Computed values

[r²SCAN] Cd2HgS2Se in Cm: volume = 26.7 Å³ per atom
[PET-OMAD-S (machine-learned potential)] AlGaS3 in R3c: volume = 17.5 Å³ per atom
[GGA-PBE] Hf2CN in P4/mmm: density = 13.14 g/cm³, mean distance to the nearest neighbour = 2.293 Å, mean distance from N to its 6 nearest neighbours = 2.295 Å, mean distance from C to its 6 nearest neighbours = 2.295 Å
[r²SCAN] AlB2-type B2Hf(11-20) slab, 7.8 Å film: density of states within about 0.2 eV of the Fermi level = 0.399 states/eV per atom
[AM05] ordered LiTa0.5Nb0.5O3 in R3, neutral vacant Nb site, 40-atom cell: net spin moment of the cell = 5 μB, largest spin moment on one atom = 0.943 μB
[HSE06@PBE] wurtzite InP(10-10) slab, 10.9 Å film: electron affinity = 3.99 eV [experimental value: InP (F-43m): electron affinity = 4.4 eV (approximate value)]
[GGA-PBE] WO3 in P4/nmm, Nb substituting for W, under -1% of biaxial strain in the (001) plane, 1 in 8 (remark: doubtful: it includes the strain energy of another functional's geometry): substitution energy = 0.10 eV
[GW (G0W0@PBE)] geikielite (MgTiO3) in R-3: calculated band gap = 5.76 eV [experimental value: band gap = 3.7 eV (geikielite)]
[GGA-PBE] Ga4AsSb3 in P3m1, neutral Ga vacancy (site 3 of 4), 32-atom cell: mean outward shift of the defect site's first shell of neighbours = -0.300 Å, largest shift of a host atom = 0.359 Å
[LDA] Ge3Sb2Se6 in Cm, Cd substitutional on Sb (site 1 of 2), 1 in 6: density of states within about 0.4 eV of the Fermi level = 0.132 states/eV per atom
[GGA-PBEsol] GeSeSn2Te2(11-20) slab in P3m1, 6.5 Å film: ionization potential = 4.73 eV
[HSE] delafossite LaCuO2 in R-3m: calculated band gap = 3.96 eV
[GGA-PBEsol] Cu, thin (110)-oriented layer, about 9 Å thick: lattice constant a = 2.520 Å, lattice constant b = 3.564 Å, mean distance to the nearest neighbour = 2.459 Å, height between the outermost atoms = 7.388 Å
[r²SCAN] CdGeO3 in R-3c, Sb substitutional on Ge, 1 in 8: substitution energy = 1.68 eV
[MACE-MPA-0 (machine-learned potential)] PaSb2(100) slab in P4/nmm, 6.4 Å film: surface energy = 1.04 J/m²
[GGA-PBEsol] 15R-SZn(11-20) slab, 5.7 Å film: ionization potential = 6.13 eV [experimental value: SZn (phase not stated): ionisation energy = 7.5 eV (photothreshold)]